Simulation summary

Compound  Space group  System  Theory  Remark  Result
elementary step CH<sub>3</sub>C(CH)CH<sub>2</sub>* → CH<sub>3</sub>C(CH)CH* + H* on the N-terminated (10-11) surface of ε-phase TaN  -  -  RPBE//rev-vdW-DF2  not checked against measurements  energy change of the surface reaction, each species adsorbed on its own -0.72 eV
Cu<sub>5</sub>Sn<sub>2</sub>S<sub>7</sub>  C2  r2SCAN structure, axes b < c < a  r²SCAN+SOC + Boltzmann transport with a constant mean free path  the same calculation in r2SCAN missed its lab check  apparent carrier conc. n<sub>Hall</sub> at 295 K (from magnitude of avg. R<sub>H</sub>) 0.517 ×10²² cm⁻³; μ<sub>H</sub>/λ at 295 K (mean free path λ in nm) 3.27 cm²/(V s)
(110) surface of molybdenum with a 2×1 superstructure of oxygen in threefold hollows at half-monolayer coverage  -  C atom (bonded to O, and to 2 Mo of the surface) of intact adsorbed CO, coverage 0.89 per nm²  r²SCAN ΔSCF on r²SCAN+rVV10 geometries  -  C 1s binding energy (referenced to the Fermi level, calibrated to one measured line) 285.23 eV
amorphous InGaZnO<sub>4</sub> with a low mass density of 5.53 g cm⁻³  -  In atom (with a share of the trapped electrons; neighbours O at 2.09, 2.15, 2.22 and 2.28 Å; nearest metal In at 2.68 Å; 4.54 Å from the defect) at an O vacancy holding one H (charge -1; as H on metal; the missing O was bonded to 1 In, 1 Ga and 1 Zn; nearest metals Ga at 1.8 Å, Zn at 1.9 Å, In at 2.6 Å, Ga at 2.8 Å and Ga at 3.4 Å)  HSE06 ΔSCF on r²SCAN geometries  not checked against measurements; a learned potential made the glass; metals trap two of the electrons, and in HSE06 such forms are almost never as stable as charge +1; without the cell's charged background, about 0.2 eV higher per unit of positive charge  ΔBE(In 3d) relative to the In mean in the defect-free film -0.25 eV